Calculated properties

When In₂AsP (P4/mmm) is calculated with r²SCAN+D3(BJ) (remark: doubtful), the average Fermi velocity is 6.396 10⁵ m/s.